Computed values

compound & space group & system & method & hole mass (harmonic mean over directions) [m_e] \\
\hline
ordered CdS0.5Se0.5 & P3m1 & - & GGA-PBEsol & 0.223 \\
ordered AlP0.75As0.25 & R3m & uniaxially strained by -1% along [11-20] & WC & 0.369 \\